The reaction OH* + phenol → OPh* + H2O on amorphous SiO2 with 4.1 OH per nm² (1.45 nm² cell, gas at 10 Pa) was studied in transition-state theory on optB88-vdW//r2SCAN+rVV10 (remark: r2SCAN+rVV10 missed its lab check on sticking probabilities; one patch of a glass that a learned potential made; the adsorbed and transition states count from slightly different forms of the surface; the slab has a lower form), where its Arrhenius activation energy of the reaction from the adsorbed state (250 °C) equals 1.41 eV and its log10 of the rate constant of the reaction from the adsorbed state in s⁻¹ (250 °C) equals -0.4.